decomposition of surface-bound BH3 to surface-bound BH2 and H on Ru(0001) with 6.9 coadsorbed Cl atoms per nm², A = 1.02 nm²
functional: RPBE//rev-vdW-DF2
remark: the saddle has no imaginary mode on a rigid slab; any barrier to entering the layer is left out; the saddle is mainly another motion than the bond's breaking
TS energy vs. gas-phase reactant: -0.66 eV

zinc-blende InP (F-43m), Cd on In's site next to interstitial H, charge 0, C3v symmetry, atom: the defect's H, with 1 P and 1 Cd as neighbours
functional: r2SCAN
P-H-Cd angle: 180 degrees